## Hg2As3Cl [C2/c], start: r²SCAN
G₀W₀@r2SCAN results
lowest direct r2SCAN+G0W0 bandgap: 2.00 eV
difference between the direct and fundamental band gaps (G0W0 from r2SCAN): 0.35 eV